Computed values

At the DFT-HSE06 level, orthorhombic La2TiO5 shows an a-axis lattice thermal conductivity at 300 K (BTE, HSE06) of 2.43 W/m·K, a lattice thermal conductivity κb at 300 K from HSE06 BTE calculations of 5.15 W/m·K, a lattice thermal conductivity along the c axis at 300 K (BTE, HSE06) of 1.95 W/m·K, a κ-weighted median phonon MFP (HSE06, BTE, 300 K) of 20.6 nm, a directionally averaged lattice thermal conductivity κL of the isotopically pure crystal at 300 K from the HSE06 phonon BTE of 3.19 W/m·K and a four-phonon scattering fraction for heat-carrying phonons at 300 K (BTE, HSE06) of 8.7 %.

At the DFT-r2SCAN level, hexagonal PtNbO2 in P-6m2 shows a ρλ product of 25.4 10⁻¹⁶ Ω m², a resistivity–mean free path product along the most favorable axis of 17.0 10⁻¹⁶ Ω m² and a transport spin polarisation Pt (negative for minority spin) of 0.00 %.

At the G0W0@r2SCAN level, cubic Li3Ca4NbSi4 in P-43m shows an onset energy of fast electron-initiated impact ionization (G0W0) of 2.3 eV, a calculated Eg (G0W0, as used in the ionization rates) of 0.63 eV, an onset of fast hole impact ionization (II) in one-shot GW of 1.6 eV and a hot-electron lifetime 15 eV above the conduction band edge (G0W0) of 0.27 fs.

At the r2SCAN+rVV10 level, tetragonal Sr2GeMoO6 in P4/mmm (wavelength: 633, thickness: 10) shows an average 700–1350 nm optical absorption per particle volume for a small spherical nanoparticle in water of 18.3 μm² per μm³ and an average interband ε2 from 800 to 2500 nm of 3.7.